1. amorphous GaZnO_x (Ga/Zn = 1/5), O atom (neighbours Zn at 1.95 Å (which has 4 O), Zn at 1.95 Å (4 O), Zn at 1.98 Å (4 O), Zn at 2.06 Å (5 O)), defect-free, melt-quenched sample 2, broadened by 1 eV, energy scale aligned to the experimental peak of ZnO: LAK with a full core hole on r²SCAN geometries (remark: not checked against measurements; a learned potential made the glass) peak absorption cross section at the oxygen K edge (1st peak out of 4) 0.94 Mb, oxygen K-edge photoabsorption cross section at peak 2 of 4 1.00 Mb, absolute height of the 3rd of 4 oxygen K-edge absorption peaks 0.53 Mb, O K-edge absorption cross section at the 4th of 4 peaks 0.33 Mb
2. amorphous InGaO_x (In/Ga = 1/1), O atom (neighbours Ga at 1.84 Å (which has 4 O), Ga at 1.86 Å (4 O), In at 2.16 Å (5 O); 3.61 Å from the defect) at an O vacancy (charge +2; the missing O was bonded to 1 In and 2 Ga; nearest metals Ga at 1.8 Å, In at 1.9 Å, Ga at 2.9 Å, Ga at 3.2 Å and In at 3.7 Å), broadened by 1 eV, energy scale aligned to the experimental peak of ZnO: LAK with a full core hole on r²SCAN geometries (remark: not checked against measurements; a learned potential made the glass) peak absorption cross section at the oxygen K edge (1st peak out of 3) 1.22 Mb, oxygen K-edge photoabsorption cross section at peak 2 of 3 0.68 Mb, absolute height of the 3rd of 3 oxygen K-edge absorption peaks 0.44 Mb
3. a-InGaZnO4 (cooling rate 270 K/ps), O atom (neighbours Zn at 2.06 Å (which has 5 O), In at 2.10 Å (6 O), Zn at 2.12 Å (5 O), In at 2.21 Å (6 O)), defect-free, melt-quenched sample 6, broadened by 1 eV, energy scale aligned to the experimental peak of ZnO: LAK with a full core hole on r²SCAN geometries (remark: not checked against measurements; a learned potential made the glass) peak absorption cross section at the oxygen K edge (1st peak out of 3) 0.90 Mb, oxygen K-edge photoabsorption cross section at peak 2 of 3 0.88 Mb, absolute height of the 3rd of 3 oxygen K-edge absorption peaks 0.40 Mb
4. amorphous GaZnO_x (Ga/Zn = 5/1), O atom (neighbours Ga at 1.89 Å (which has 4 O), Ga at 1.91 Å (5 O), Ga at 2.05 Å (5 O); 2.55 Å from the defect) at an O vacancy (charge +2; the missing O was bonded to 3 Ga and 1 Zn; nearest metals Ga at 1.9 Å, Ga at 2.3 Å, Zn at 2.5 Å, Ga at 2.8 Å and Ga at 3.0 Å), broadened by 1 eV, energy scale aligned to the experimental peak of ZnO: r²SCAN with a full core hole (remark: not checked against measurements; a learned potential made the glass; includes a lasting rearrangement of the glass) peak absorption cross section at the oxygen K edge (1st peak out of 3) 1.64 Mb, oxygen K-edge photoabsorption cross section at peak 2 of 3 0.83 Mb, absolute height of the 3rd of 3 oxygen K-edge absorption peaks 0.53 Mb